Zr2ScRh3 (Immm) was studied in r2SCAN, where its mean atomic volume equals 17.6 Å³ per atom.